Calculated properties

According to r2SCAN shifted to the HSE06 gap, Sc3TaO7 (space group C2221) has a RI at 589 nm (along a) of 2.14, a refractive index for 589 nm light polarised parallel to the b-axis of 2.16 and an index of refraction along c at a wavelength of 589 nm of 2.07.
At the r²SCAN level, Mg2Rh intermetallic (space group I4/mmm, No. 139) shows an ε″ (interband, 0.5 eV) of 13, an ε″ (interband, 0.75 eV) of 10, an ε″ (interband, 1 eV) of 19, an ε″ (interband, 1.25 eV) of 22, an ε″ (interband, 1.5 eV) of 22 and an ε″ (interband, 2 eV) of 15.